We ran GGA-PBEsol on MnPd3Pt2 (C2) (remark: not the ground state) and found that its formation energy is -0.17 eV per atom.

We ran MACE-MPA-0 (machine-learned potential) on Sn11Si (C2) and found that its formation energy is 0.12 eV per atom.

When Ag2Au4Li3 (C2/m) is calculated with optPBE-vdW (remark: doubtful: it includes the strain energy of another functional's geometry), the formation energy is -0.37 eV per atom.

When ZnCdHg4S2Se4 (Cm) is calculated with r²SCAN, the formation energy is -0.46 eV per atom.

When CoNi2Si6 (C2/m) is calculated with r²SCAN+rVV10 (remark: doubtful: it includes the strain energy of another functional's geometry), the formation energy is -0.43 eV per atom.

When SnTa2Te6 (C2/m) is calculated with BEEF-vdW, the formation energy is -0.24 eV per atom.

When BaMgZn2Ga2 (P-3m1) is calculated with r²SCAN+SOC, the formation energy is -0.34 eV per atom.

We ran SevenNet-0 (machine-learned potential) on Cr2MoN4W (P-6m2) and found that its formation energy is -0.46 eV per atom.